First-principles data

Calculations on Ca₄ZnTe₄S [Immm] with GGA-PBEsol yield a mean atomic volume of 28 Å³/atom.
With N12, we obtain for In₂Al₄N₃As₃ [P3m1] a mean atomic volume of 17 Å³/atom.
Calculations on In4Se5S3 [Cm] (Cm order with 44% unlike pairs) with MACE-MPA-0+D3(BJ) (machine-learned potential) yield a mean atomic volume of 25 Å³/atom.
Calculations on Ti2Nb3Ru5 [P4/mmm] (at 5 GPa) with r²SCAN yield a mean atomic volume of 15 Å³/atom.